MgHfPtPd in F-43m, (110) surface, 9.1 Å film by HSE06 (remark: doubtful: it includes the strain energy of another functional's geometry) → surface energy per unit area 1.46 J/m^2
AuCoCu$_4$Sn$_6$ in P-3m1, (10-10) surface, 7.1 Å film by HISS → electronic density of states near the Fermi level (within about 0.2 eV) 0.461 states/eV per atom
Li$_2$Se$_4$SnZn in Pc, Ag replacing Li (site 1 of 2), 1 in 8 by HSE06 → calculated widest DOS gap near the Fermi level E$_F$ 2.352 eV, calculated HOMO-LUMO gap 2.352 eV [experimental value: undoped Li2Se4SnZn (monoclinic, Pc): band gap 2.0 eV]
Ca$_7$GeN$_2$Sn$_2$ in Cmmm, neutral Ca vacancy (site 2 of 4), 24-atom cell by r2SCAN → electronic density of states near the Fermi level (within about 0.4 eV) 0.330 states/eV per atom
Cu2CdSnTe4 in I-42m, Zn substituting for Cd, 1 in 4 by r2SCAN → substitution energy 0.05 eV
Mg4Au2Ag3 in P-3m1, neutral Mg-on-Ag antisite (8-fold site), 36-atom cell, from the pure elements by r²SCAN+D3(BJ)-ATM+SOC (remark: doubtful: it includes the strain energy of another functional's geometry) → E$_f$ 0.07 eV
cubic ruthenium diselenide, (001) surface, 9.0 Å film by HSE06@PBE → valence band maximum below the vacuum level 5.50 eV
Hf$_3$S$_5$Te in P31m, sheet, 4 layers by rVV10 → cleavage energy 0.36 J/m^2
Au$_2$InNi in I4/mmm by PBEsol → lowest optical phonon frequency at Γ (imaginary shown as negative) 69.99 1/cm
SiTaW in Pnma, neutral W vacancy, 24-atom cell, from the pure elements by r2SCAN → E$_f$ 0.87 eV
Co$_2$NbTa$_2$W in Fmm2 by r²SCAN+rVV10 → electronic density of states near the Fermi level (within about 0.4 eV) 0.841 states/eV per atom
AsCu$_2$K$_4$Sb in Amm2, neutral As-on-Cu antisite, 32-atom cell, from the pure elements by PET-OMat-S (machine-learned potential) → E$_f$ 0.27 eV
As$_2$B$_3$InP$_2$ in Amm2 by r2SCAN → a 3.512 angstrom, b 7.168 angstrom, cell parameter along the c axis 10.29 angstrom
BaBe2ZnB2O6F2 in P-3, N substituting for O, 5.56% N by GW (G0W0 from r²SCAN) → calculated HOMO-LUMO gap 3.928 eV
AlV$_3$Zn$_3$ in P6$_3$/m, (0001) surface, 6.5 Å film by PBEsol → vacuum work function 4.50 eV
MnSnS4 in P2/m, sheet, 3 layers by HSE06 (remark: doubtful) → calculated bandgap energy 0.45 eV
Ti3Ag2 in I4/mmm, neutral Ti-on-Ag antisite, 25-atom cell by r2SCAN → average outward movement of the atoms coordinating the defect site -0.012 angstrom, maximum host-atom displacement 0.159 angstrom
DyTl in Pm-3m, (110) surface, 8.0 Å film by PBEsol → vacuum work function 3.65 eV
Au$_2$Ga$_5$ in C2/c by r2SCAN → enthalpy of formation -0.09 eV atom⁻¹
OSc$_3$Zn in Pm-3m, F replacing O, 1 in 7 by LDA → electronic density of states near the Fermi level (within about 0.4 eV) 0.527 states/eV per atom
IrPdSi in F-43m, neutral Pd vacancy, 48-atom cell, from the pure elements by HSE06 (remark: doubtful: it includes the strain energy of another functional's geometry) → E$_f$ 2.45 eV
silver aluminum disulfide in P3m1, Sn replacing Al, 1 in 9 by r2SCAN → substitution energy 2.83 eV
NbS$_4$Ta in C2/m by rev-vdW-DF2 → enthalpy of formation -1.21 eV atom⁻¹
In$_3$S$_4$ in I4$_1$/amd, Ga replacing In (6-fold site), 1 in 12 by r2SCAN → substitution energy 0.25 eV
Al$_4$As$_2$GaSb$_3$ in I-4m2 by PBEsol → C$_{13}$ 44.32 GPa, C$_{33}$ 88.60 GPa, C$_{44}$ 40.55 GPa, VRH Poisson's ratio 0.269, empirically estimated Vickers hardness 4.884 GPa, longitudinal sound velocity v$_l$ (polycrystalline) 4.855 km/s
In$_3$P$_2$Sb in Cm, Pb replacing In (site 6 of 6), 1 in 18 by HSE06 → calculated HOMO-LUMO gap 0.000 eV
MoTa$_3$ in P4/nmm, (101) surface, 9.4 Å film by HSE06 → vacuum work function 3.66 eV
Mg3ZrCu4 in R-3m by PBEsol → lowest optical phonon frequency at Γ (imaginary shown as negative) 86.46 1/cm
cubic perovskite strontium ferrate(IV) in Pm-3m, Ir replacing Sr, 1 in 8 by r2SCAN → substitution energy 8.32 eV
Cs3RbCd4O2Se4 in P1 by SevenNet-0 (machine-learned potential) → polycrystalline transverse sound velocity 1.428 km/s, Θ$_D$ (elastic) 151.3 K
CaCo$_3$Ga$_2$ in P6/mmm, Sr replacing Ca, 1 in 6 by SOGGA (remark: doubtful: it includes the strain energy of another functional's geometry) → substitution energy 0.49 eV
MgNiO$_2$ in Pmmm by r2SCAN → calculated widest DOS gap near the Fermi level E$_F$ 2.461 eV, calculated HOMO-LUMO gap 2.461 eV